DFT results

At the r2SCAN on r2SCAN+rVV10 geometries level, a free-standing Hf0.5Zr0.5O2 slab (parent phase: monoclinic P21/c, orientation: (111), cation layers: 2) (layered Hf/Zr ordering, 4 adsorbed H2O per face, 49 Å² surface cell) (remark: not checked against measurements) shows an E_rel w.r.t. monoclinic P21/c bulk and H2O(g) at 0 K of -149.4 meV per cation.